According to r²SCAN, the Sr_Hf–C_O complex in ordered Hf0.5Zr0.5O2 (Pc, monoclinic) (polar orthorhombic phase, Hf and Zr in alternate (001) planes, charge -2, at a 4-fold site of O, C1 symmetry, atom: the defect's C, with 1 O, 2 Zr, 1 Hf and 1 Sr as neighbours) has an Einstein frequency along the stiffest axis (all other atoms fixed) of 839 cm-1, an Einstein wavenumber along the intermediate principal axis (all other atoms fixed) of 579 cm-1 and an Einstein wavenumber along the softest principal axis (all other atoms fixed) of 502 cm-1.
At the r²SCAN level, the F_i–B_Ga complex in hexagonal GaN (charge -1, C3v symmetry, atom: the defect's F, with 1 B, 4 N and 3 Ga as neighbours) shows an Einstein frequency along the stiffest axis (all other atoms fixed) of 808 cm-1, an Einstein wavenumber along the intermediate principal axis (all other atoms fixed) of 255 cm-1 and an Einstein wavenumber along the softest principal axis (all other atoms fixed) of 252 cm-1.
According to HSE06 at r²SCAN's lattice, the Te_Si–S_Si complex in c-Si (charge +2, C3v symmetry, atom: the defect's S, with 3 Si as neighbours) has an ωE (stiffest axis, all other atoms clamped, 64-site cell, 1 k-point) of 325 cm-1.
According to r²SCAN, the V_Al–N_O complex in θ-Al2O3 (C2/m, monoclinic) (charge 0, at a 3-fold site of O, Cs symmetry, atom: the defect's N, with 1 O as neighbours) has an Einstein frequency along the stiffest axis (all other atoms fixed) of 1031 cm-1, an Einstein wavenumber along the intermediate principal axis (all other atoms fixed) of 323 cm-1 and an Einstein wavenumber along the softest principal axis (all other atoms fixed) of 269 cm-1.